Simulation summary

Formula & Space group & System & Method & Near-Fermi-level density of states (DOS, window half-width ≈ 0.2 eV) [states/eV per atom] \\
\hline
Ca3GaO & Pm-3m, no. 221 & +1.6% (001) biaxial strain & TM & 0.670 \\